Calculated properties

Within r2SCAN+rVV10, C8H20Cl4O6Tc [Fdd2] is found to have a first-neighbor distance r(H–O) of 1.00 Å, a first-neighbor distance r(H–C) of 1.09 Å, a first-neighbor distance r(C–O) of 1.44 Å, a first-neighbor distance r(Tc–O) of 2.07 Å and a first-neighbor distance r(Tc–Cl) of 2.31 Å. CuGaGe [F-43m] was studied in r2SCAN, where its first-neighbor distance r(Cu–Ga) equals 2.51 Å and its first-neighbor distance r(Cu–Ge) equals 2.51 Å. Ag3Cl6Rh [P2_1/c, #14] was studied in r2SCAN, where its first-neighbor distance r(Rh–Cl) equals 2.35 Å and its first-neighbor distance r(Ag–Cl) equals 2.63 Å. MgZn4Ga [F-43m] was studied in r2SCAN, where its d<sub>NN</sub>(Zn–Zn) equals 2.57 Å, its first-neighbor distance r(Mg–Zn) equals 3.02 Å and its first-neighbor distance r(Zn–Ga) equals 3.02 Å.